Calculated properties

Zr₆SiSb₂ in P6̄2m, #189; r²SCAN; density of states within about 0.2 eV of the Fermi level 0.372 states/eV per atom
Hf2TaNi in P4/mmm; PET-OMat-S (machine-learned potential); bulk modulus 145 GPa